DFT results

At the HSE level, BeSn(BO₃)₂ (R3̄) shows a heat of formation of -2.16 eV/atom.

According to r²SCAN, from the optical spectrum, rutile OsO₂ has a ħω_p (Drude) of 3.34 eV.

According to r²SCAN+rVV10, NaBiGeS₄ (P4/nnc) has a density of 3.96 g/cm³ and an E_coh of 3.46 eV/atom.

At the r²SCAN level, BN (P4₂/mmc) shows a density of 1.72 g/cm³, an E_coh of 5.42 eV/atom and an electronic density of states at the Fermi level N(EF) of 0.173 per eV per atom. In the lab, BN (phase not stated) shows a density of 2.2 g/cm³ (293 K) and a cohesive energy of 6.68 eV per atom (bulk 3D crystal).

At the r²SCAN level, Sc2SeS (R3m) shows an atomic volume of 19.0 Å3/atom.

According to r²SCAN, Mg₂InH (P4/nmm) has an atomic volume of 17.5 Å3/atom.

At the Boltzmann equation in PET-MAD, on a structure that the potential relaxed and DFT didn't level, Al₄SnSb₂Te (I4̄2m) (temperature: 300) shows a maximum directional lattice thermal conductivity κ_lat at T = 300 K (BTE with MLIP force constants) of 30.33 W m⁻¹ K⁻¹, a min. principal κL (300 K, BTE, MLIP) of 28.50 W m⁻¹ K⁻¹, a ratio of κL along the most conductive direction to that along the least conductive at 300 K (Boltzmann transport, ML interatomic potential) of 1.06, a directionally averaged lattice thermal conductivity κL of the isotopically pure crystal at 300 K from the phonon BTE with an ML potential of 32.13 W m⁻¹ K⁻¹, a κC/(κP + κC) at 300 K (phonon BTE, ML potential) of 0.29 % and a fractional four-phonon scattering rate Γ4/Γ_tot of heat-carrying phonons at 300 K from the Boltzmann transport equation (BTE) using an ML interatomic potential of 17.5 %.

At the HSE06+D3 level, InGeAsSe (R3m) shows a heat of formation of -0.26 eV/atom.

At the r²SCAN level, Ti₂GeO₆ (Pbcn) shows a density of 4.95 g/cm³, an E_hull (compound itself excluded from the hull) of 22 meV per atom and an E_coh of 6.17 eV/atom.

According to r²SCAN+rVV10, Sc₄Pd (I4/mmm) has an atomic volume of 22.1 Å3/atom.

According to r²SCAN, a (010)-oriented Zr₂NbAl surface (Cmcm) has a work function of 4.52 eV.

According to r²SCAN+U+rVV10, MnCl2 (Fd-3m) (remark: the magnetic order is undecided) has a largest site-resolved magnetic moment of 4.50 Bohr magnetons, a Js of 0.84 T and an energy gain of the FM state over the most stable alternative spin configuration of 0.0 meV per magnetic atom.

At the r²SCAN+rVV10 level, Cd₂TeSe (P4̄m2) shows a modulus of rigidity (G) of 14 GPa and an elastic modulus (E) of 38 GPa.

At the r²SCAN level, Nd₂PdPtO₅ (Pm) shows a bulk elastic modulus of 156 GPa.

According to HSE06+D3, WMo₂Se₂S₄ (P3m1) has an atomic volume of 17.9 Å3/atom.

According to full matrix elements in PBEsol, on HSE06's bands, Cd2AsI (I-42d) (carriers: holes) has a hole mobility calculated with full matrix elements of 39 cm²/Vs.

According to r²SCAN, NiSc₄N₄H (Immm) has a heat of formation of -1.71 eV/atom.

According to r²SCAN, the (110) surface of Co2P (Fm-3m) (no spin) has a work function of 4.73 eV.

At the r²SCAN level, the (01-11) surface of Li2In3Sn3 (P-3m1) shows a work function of 3.92 eV.

According to r²SCAN, Mn4Co8ZnGaSn2 (P4/mmm) has a heat of formation of -0.10 eV/atom.

According to r²SCAN, TiWB₄ (Immm) has a bulk elastic modulus of 306 GPa.

At the r²SCAN+rVV10 level, BiRhSe (P213) (temperature: 300) shows a κL,c(300 K) from DFT (r2SCAN) + phonon BTE of 12.07 W m⁻¹ K⁻¹.

According to r²SCAN+rVV10, SnS (P41212) has a magnetic moment per atom of 0.00 μ_B/atom.

According to r²SCAN, Cs₂PbGe (I4̄2d) has a magnetic moment per atom of 0.00 μ_B/atom.

At the the Bethe-Salpeter equation (on r²SCAN's bands) level, ZrHI₃ (Ima2) shows a BSE binding energy of the lowest singlet exciton of 0.599 eV, a ΔEST of 234.4 meV, a first bright exciton's oscillator strength in its most strongly absorbed polarisation of 0.8 per nm³, a total oscillator strength of the lowest bright exciton of 0.26 per nm³, an energy of the first non-dark singlet exciton relative to the lowest singlet of 9 meV and a splitting between the lowest singlet and the lowest bright exciton of 163 meV.

According to HSE, chalcopyrite GaAlAs2 (I-42d) has a heat of formation of -0.53 eV/atom.

At the r²SCAN+U+rVV10 level, Cu₂AlO₃ (Pmmn) shows a bulk elastic modulus of 122 GPa.

According to r²SCAN, In₄B₉Se₉ (P1̄) has a bulk elastic modulus of 11 GPa.

At the r²SCAN with the gap of HSE06, with independent particles level, TiSi2N4 (P63/mmc) shows an extinction coefficient k of the film at 193 nm of 1.34 and a real part of the film's complex refractive index at 193 nm of 3.03.

According to isotropic Eliashberg theory in r²SCAN, InSnBi₂ (P4̄m2) has a r2SCAN superconducting transition temperature from isotropic Eliashberg theory of 0.1 K.

According to GGA-PBEsol, Ta3Sb (Pm-3n) has a density of 15.35 g/cm³, an E_hull (compound itself excluded from the hull) of -6 meV per atom and an electronic density of states at the Fermi level N(EF) of 0.30 per eV per atom.

According to r²SCAN, Ta₃Re₂B₂ (Cmmm) has a modulus of rigidity (G) of 202 GPa and an elastic modulus (E) of 500 GPa.